DFT results

Compound & System & Theory & Remark & Result \\
\hline
wurtzite-type AlN with lutetium substituted on 25% of the cation sites & stress-free, one quasi-random Al36Lu12N48 cell & r2SCAN & the same calculation in r2SCAN+rVV10 missed its lab check & optical permittivity perpendicular to c 4.81; optical permittivity along c 4.98 \\
amorphous multicomponent oxide with In, Ga and Zn cations in a mole ratio of 3:2:1 & O atom (bonded to 3 In and 1 Ga at 1.81 to 2.61 Å), defect-free, quenched sample 1 & LAK on r2SCAN geometries & such values missed their lab check; a learned potential made the glass & quadrupole coupling C_Q of ¹⁷O -2.90 MHz \\